r²SCAN gives V_O in a-InGaZnO4 (cooling rate 3 K/ps) (averaged over the O sites of 3 In + 1 Zn type) (remark: a learned potential made the glass; not checked against measurements) a ΔE vs the average O site for the +2 charge state of -0.15 eV.
HSE predicts that C on O's site in monoclinic HfO2 (P21/c) (on the O site with 3 Hf neighbours at a mean 2.08 Å, net spin 0 μB at charge +6 and 1 μB at charge +5) (remark: it has rearranged away from the named sites; one charge is never the lowest (negative U); an unsure charge correction) has a ΔQ in the one-dimensional configuration coordinate diagram (+6/+5) of 3.32 amu^½ Å and a maximum displacement of any atom between the q = +6 and q = +5 geometries of 0.26 Å.